Computed values

harmonic transition-state theory on RPBE//rev-vdW-DF2 predicts that CCHCHCHCCHCHC* dissociation into CHCHCHC* and CCHCHC* on Rh(111) has a log10 of the forward rate constant in s⁻¹ (200 °C) of 1.1, a log10 of the forward rate constant in s⁻¹ (300 °C) of 3.3, a log10 of the forward rate constant in s⁻¹ (400 °C) of 4.9 and a log10 of the backward rate constant in s⁻¹ (300 °C, per site at unit coverages) of 4.2. harmonic transition-state theory on optB88-vdW//rev-vdW-DF2 predicts that the reaction Ru(tmm)(CO)3* → Ru(tmm)(CO)2* + CO* on Ru(0001) precovered with 3.1 tmm per nm² (1.59 nm² cell, tmm: trimethylenemethane) (remark: the same calculation in rev-vdW-DF2 missed its lab check on clean surfaces' barriers; getting through the layer probably has a higher barrier; may be too fast, as any rise to the separated fragments isn't counted) has a log10 of the forward rate constant in s⁻¹ (200 °C) of -3.4, a log10 of the forward rate constant in s⁻¹ (300 °C) of -1.1, a log10 of the forward rate constant in s⁻¹ (400 °C) of 0.5 and a log10 of the reaction probability per collision from the gas (300 °C, if the layer doesn't block it) of -12.7. harmonic transition-state theory on r²SCAN+rVV10//rev-vdW-DF2 predicts that the decomposition of the HF adsorbate to F and H adatoms on mixed Al/Rh-terminated RhAl(110) (remark: the same calculation in rev-vdW-DF2 missed its lab check on barriers) has a log10 of the forward rate constant in s⁻¹ (200 °C) of 11.5, a log10 of the forward rate constant in s⁻¹ (300 °C) of 11.5, a log10 of the forward rate constant in s⁻¹ (400 °C) of 11.4, a log10 of the backward rate constant in s⁻¹ (300 °C, per site at unit coverages) of 1.2 and a log10 of the reaction probability per collision from the gas (300 °C) of -0.3. harmonic transition-state theory on RPBE//rev-vdW-DF2 predicts that the elementary step CH2NH* → CHNH* + H* on the Ni-terminated (100) surface of δ-Ni2Si (axes b < a < c) has a log10 of the forward rate constant in s⁻¹ (200 °C) of 9.8, a log10 of the forward rate constant in s⁻¹ (300 °C) of 10.4, a log10 of the forward rate constant in s⁻¹ (400 °C) of 10.8, a log10 of the backward rate constant in s⁻¹ (300 °C, per site at unit coverages) of 9.2 and a log10 of the reaction probability per collision from the gas (300 °C) of -0.9. harmonic transition-state theory on r²SCAN+rVV10//rev-vdW-DF2 gives the reaction Al(CH3)2(Cp)* → Al(CH3)(Cp)* + CH3* on Al-terminated Al3Ta(110) (remark: the same calculation in rev-vdW-DF2 missed its lab check on barriers; only an estimate, as no saddle converged) a log10 of the forward rate constant in s⁻¹ (200 °C) of 6.9, a log10 of the forward rate constant in s⁻¹ (300 °C) of 7.9, a log10 of the forward rate constant in s⁻¹ (400 °C) of 8.7, a log10 of the backward rate constant in s⁻¹ (300 °C, per site at unit coverages) of 9.5 and a log10 of the reaction probability per collision from the gas (300 °C) of 0.0. harmonic transition-state theory on RPBE//rev-vdW-DF2 gives the elementary step CH3C(CH2)OH* + * → CH2C(CH2)OH* + H* on Ni(111) a log10 of the forward rate constant in s⁻¹ (200 °C) of 4.8, a log10 of the forward rate constant in s⁻¹ (300 °C) of 6.2, a log10 of the forward rate constant in s⁻¹ (400 °C) of 7.2, a log10 of the backward rate constant in s⁻¹ (300 °C, per site at unit coverages) of 6.1 and a log10 of the reaction probability per collision from the gas (300 °C) of -11.9. harmonic transition-state theory on RPBE//rev-vdW-DF2 predicts that the elementary step SiCl4* + * → SiCl3* + Cl* on W(110) (remark: the saddle is mainly another motion than the bond's breaking; the reactant is unbound in this method, so this means little) has a log10 of the forward rate constant in s⁻¹ (200 °C) of 10.9, a log10 of the forward rate constant in s⁻¹ (300 °C) of 11.2 and a log10 of the forward rate constant in s⁻¹ (400 °C) of 11.4. harmonic transition-state theory on rev-vdW-DF2 gives cyclo[C(CH)CCCHCH]* to CHC(C)CHCHC* over Si-terminated NiSi2(111) (remark: this method missed its lab check on barriers; the saddle has no imaginary mode on a rigid slab) a log10 of the forward rate constant in s⁻¹ (200 °C) of -5.4, a log10 of the forward rate constant in s⁻¹ (300 °C) of -2.1 and a log10 of the forward rate constant in s⁻¹ (400 °C) of 0.2. harmonic transition-state theory on r²SCAN+rVV10//rev-vdW-DF2 predicts that the reaction AlHBr* → AlH* + Br* on Mo(110) (remark: the same calculation in rev-vdW-DF2 missed its lab check on barriers; a bond is so stretched that an adsorbate may be little more than its pieces; no saddle, as the path falls straight to the products) has a log10 of the forward rate constant in s⁻¹ (200 °C) of 12.5, a log10 of the forward rate constant in s⁻¹ (300 °C) of 12.6 and a log10 of the forward rate constant in s⁻¹ (400 °C) of 12.6. harmonic transition-state theory on RPBE//rev-vdW-DF2 gives CH3CH(CH2)CH3 group transfer from adsorbed Al(CH3CH(CH2)CH3)Cl2 to the Al-terminated RuAl(100) surface leaving adsorbed AlCl2 a log10 of the forward rate constant in s⁻¹ (200 °C) of 1.9, a log10 of the forward rate constant in s⁻¹ (300 °C) of 3.9, a log10 of the forward rate constant in s⁻¹ (400 °C) of 5.3, a log10 of the backward rate constant in s⁻¹ (300 °C, per site at unit coverages) of 7.5 and a log10 of the reaction probability per collision from the gas (300 °C) of -4.5. harmonic transition-state theory on rev-vdW-DF2 gives *MoI4 + *SiH3 → *MoI3 + *SiH3I on Si-terminated Mo3Si(110) (remark: this method missed its lab check on barriers; a lower minimum lies just before the saddle; only an estimate, as no saddle converged) a log10 of the forward rate constant in s⁻¹ (200 °C, per site at unit coverages) of 1.4, a log10 of the forward rate constant in s⁻¹ (300 °C, per site at unit coverages) of 3.5 and a log10 of the forward rate constant in s⁻¹ (400 °C, per site at unit coverages) of 4.9. harmonic transition-state theory on optB88-vdW//rev-vdW-DF2 gives the surface reaction CH3C(O)CC(CH3)O(ads) + O(ads) → CH3C(O)CC(CH2)O(ads) + OH(ads) on Ir(211) (remark: the same calculation in rev-vdW-DF2 missed its lab check on barriers) a log10 of the forward rate constant in s⁻¹ (200 °C, per site at unit coverages) of -2.6, a log10 of the forward rate constant in s⁻¹ (300 °C, per site at unit coverages) of 0.0, a log10 of the forward rate constant in s⁻¹ (400 °C, per site at unit coverages) of 1.8 and a log10 of the backward rate constant in s⁻¹ (300 °C, per site at unit coverages) of 2.5. harmonic transition-state theory on RPBE//rev-vdW-DF2 predicts that the reaction SiClOH* → SiOH* + Cl* on Mo/Si-terminated tetragonal MoSi2(110) has a log10 of the forward rate constant in s⁻¹ (200 °C) of 10.7, a log10 of the forward rate constant in s⁻¹ (300 °C) of 11.0, a log10 of the forward rate constant in s⁻¹ (400 °C) of 11.2 and a log10 of the backward rate constant in s⁻¹ (300 °C, per site at unit coverages) of 9.7. harmonic transition-state theory on RPBE//rev-vdW-DF2 gives HCN* → CN* + H* on Al/Ni-terminated NiAl(110) a log10 of the forward rate constant in s⁻¹ (200 °C) of 3.0, a log10 of the forward rate constant in s⁻¹ (300 °C) of 4.8, a log10 of the forward rate constant in s⁻¹ (400 °C) of 6.1, a log10 of the backward rate constant in s⁻¹ (300 °C, per site at unit coverages) of 3.5 and a log10 of the reaction probability per collision from the gas (300 °C) of -8.7. harmonic transition-state theory on optB88-vdW//rev-vdW-DF2 predicts that the reaction TiBr4* + SiI3* → TiBr3* + SiBrI3* on Si-terminated C54-TiSi2(111) (remark: the same calculation in rev-vdW-DF2 missed its lab check on barriers; further bonds break past the saddle) has a log10 of the forward rate constant in s⁻¹ (200 °C, per site at unit coverages) of 3.7, a log10 of the forward rate constant in s⁻¹ (300 °C, per site at unit coverages) of 5.4, a log10 of the forward rate constant in s⁻¹ (400 °C, per site at unit coverages) of 6.7 and a log10 of the backward rate constant in s⁻¹ (300 °C, per site at unit coverages) of 13.1. harmonic transition-state theory on optB88-vdW//rev-vdW-DF2 predicts that the reaction Ni(tmeda)Cl2* + SiH3* → Ni(tmeda)Cl* + SiH3Cl* on Ni/Si-terminated NiSi(111) (tmeda: tetramethylethylenediamine) (remark: the same calculation in rev-vdW-DF2 missed its lab check on barriers; no saddle, as the path falls straight to the products; further bonds break past the saddle) has a log10 of the forward rate constant in s⁻¹ (200 °C, per site at unit coverages) of 2.1, a log10 of the forward rate constant in s⁻¹ (300 °C, per site at unit coverages) of 3.7, a log10 of the forward rate constant in s⁻¹ (400 °C, per site at unit coverages) of 4.8 and a log10 of the backward rate constant in s⁻¹ (300 °C, per site at unit coverages) of -1.3. harmonic transition-state theory on RPBE//rev-vdW-DF2 gives SiClI3(ads) → SiI3(ads) + Cl(ads) on Si-terminated TaSi2(10-12) (remark: the path may rise further; only an estimate, as no saddle converged; further bonds break past the saddle; the reactant is unbound in this method, so this means little) a log10 of the forward rate constant in s⁻¹ (200 °C) of 9.5, a log10 of the forward rate constant in s⁻¹ (300 °C) of 10.0 and a log10 of the forward rate constant in s⁻¹ (400 °C) of 10.4. harmonic transition-state theory on RPBE//rev-vdW-DF2 gives the reaction IrCp(CO)* → Ir(CO)* + (Cp)* on Al/Ir-terminated IrAl(110) a log10 of the forward rate constant in s⁻¹ (200 °C) of 0.5, a log10 of the forward rate constant in s⁻¹ (300 °C) of 2.7, a log10 of the forward rate constant in s⁻¹ (400 °C) of 4.2 and a log10 of the backward rate constant in s⁻¹ (300 °C, per site at unit coverages) of 8.5. harmonic transition-state theory on rev-vdW-DF2 gives TiF3(ads) → TiF2(ads) + F(ads) on Al-terminated Al3Ti(110) (remark: this method missed its lab check on barriers) a log10 of the forward rate constant in s⁻¹ (200 °C) of 6.2, a log10 of the forward rate constant in s⁻¹ (300 °C) of 7.4, a log10 of the forward rate constant in s⁻¹ (400 °C) of 8.3 and a log10 of the backward rate constant in s⁻¹ (300 °C, per site at unit coverages) of 10.9. harmonic transition-state theory on r²SCAN+rVV10//rev-vdW-DF2 predicts that the elementary step CHCHCHCHCHC* + * → CHCHCCHCHC* + H* on Co(0001) (remark: the same calculation in rev-vdW-DF2 missed its lab check on barriers; its magnetic state may differ from rev-vdW-DF2's) has a log10 of the forward rate constant in s⁻¹ (200 °C) of 7.1, a log10 of the forward rate constant in s⁻¹ (300 °C) of 8.2, a log10 of the forward rate constant in s⁻¹ (400 °C) of 9.1 and a log10 of the backward rate constant in s⁻¹ (300 °C, per site at unit coverages) of 7.2. harmonic transition-state theory on r²SCAN+rVV10//rev-vdW-DF2 predicts that the reaction Ta((CH3)3CN)(N(CH3)2)N* → Ta((CH3)3CN)(N(CH3)2)* + N* on N-terminated ε-TaN(10-11) (remark: the same calculation in rev-vdW-DF2 missed its lab check on barriers) has a log10 of the forward rate constant in s⁻¹ (200 °C) of -1.7, a log10 of the forward rate constant in s⁻¹ (300 °C) of 0.9, a log10 of the forward rate constant in s⁻¹ (400 °C) of 2.7 and a log10 of the backward rate constant in s⁻¹ (300 °C, per site at unit coverages) of 7.3. harmonic transition-state theory on r²SCAN+rVV10//rev-vdW-DF2 gives the reaction OC(O)CC(O)CFO* → OC(O)CC(O)CO* + F* on Cu(111) (remark: the same calculation in rev-vdW-DF2 missed its lab check on barriers; a lower path, on which other bonds change too, may exist) a log10 of the forward rate constant in s⁻¹ (200 °C) of 1.0, a log10 of the forward rate constant in s⁻¹ (300 °C) of 3.2, a log10 of the forward rate constant in s⁻¹ (400 °C) of 4.8 and a log10 of the backward rate constant in s⁻¹ (300 °C, per site at unit coverages) of 4.9. harmonic transition-state theory on RPBE//rev-vdW-DF2 gives Ti(NH)F* → Ti(NH)* + F* on N/Ti-terminated TiN(100) a log10 of the forward rate constant in s⁻¹ (200 °C) of -8.6, a log10 of the forward rate constant in s⁻¹ (300 °C) of -4.8, a log10 of the forward rate constant in s⁻¹ (400 °C) of -2.2 and a log10 of the backward rate constant in s⁻¹ (300 °C, per site at unit coverages) of 5.9.